compound & space group & functional & remark & result \\
\hline
monoclinic GaAl$_{2}$Cd$_{3}$Sb$_{3}$Te$_{3}$ & Cm & GGA-PBEsol & - & harmonic average of the effective mass of holes over crystal directions 0.116 m0; VRH shear modulus G 21.14 GPa; Young's modulus (Voigt–Reuss–Hill average) 55.08 GPa; ω$_{max}$(Γ) of the simulation cell 296.3 cm⁻¹; ΔE$_{mix}$ vs. R3m CdAlSbTe and R3m CdGaSbTe 0.966 meV per atom; isotropic Poisson ratio (VRH) 0.303 \\
Ba2AlTaO6 & Fm-3m & HSEsol & doubtful & harmonic average of the effective mass of holes over crystal directions 1.165 m0 \\
rhombohedral ordered Mg$_{0.4}$Zn$_{0.6}$O & R3m & rVV10 & - & harmonic average of the effective mass of holes over crystal directions 0.793 m0 \\
monoclinic Sn$_{3}$O$_{2}$I$_{2}$ & C2/m & SCAN+rVV10 & - & harmonic average of the effective mass of holes over crystal directions 0.410 m0 \\
orthorhombic Hf$_{2}$MgCaO$_{6}$ & Imm2 & GGA-PBEsol & - & harmonic average of the effective mass of holes over crystal directions 1.002 m0; VRH shear modulus G 89.71 GPa; Young's modulus (Voigt–Reuss–Hill average) 230.2 GPa; isotropic Poisson ratio (VRH) 0.283; polycrystalline longitudinal sound velocity 6.473 km s⁻¹ \\
CsHgBiF6 & P312 & r2SCAN+SOC & doubtful & harmonic average of the effective mass of holes over crystal directions 5.463 m0 \\
monoclinic AuCuBa$_{4}$O$_{4}$Cl$_{2}$ & C2/m & r²SCAN & doubtful & harmonic average of the effective mass of holes over crystal directions 9.110 m0 \\
orthorhombic PdNa$_{2}$O$_{2}$ & Cmc2$_{1}$ & HLE17 & doubtful & harmonic average of the effective mass of holes over crystal directions 3.093 m0 \\
InGa3Ge4O14 & R-3m & GGA-PBEsol & doubtful & harmonic average of the effective mass of holes over crystal directions 1.706 m0 \\
orthorhombic Sn$_{4}$Mg$_{2}$S$_{5}$Se & Pmm2 & BEEF-vdW & doubtful: the gap is so narrow that the bands may be inverted & harmonic average of the effective mass of holes over crystal directions 0.240 m0 \\
cubic Zn$_{3}$BeS$_{4}$ & P$\bar{4}$3m & GGA-PBEsol & - & harmonic average of the effective mass of holes over crystal directions 0.453 m0; VRH shear modulus G 40.47 GPa; Young's modulus (Voigt–Reuss–Hill average) 104.5 GPa; ω$_{max}$(Γ) of the simulation cell 506.9 cm⁻¹; ΔE$_{mix}$ vs. F$\bar{4}$3m ZnS and F$\bar{4}$3m BeS 17.95 meV per atom; isotropic Poisson ratio (VRH) 0.291 \\
monoclinic AlAgSeS & Cc & mBEEF & doubtful & harmonic average of the effective mass of holes over crystal directions 0.778 m0 \\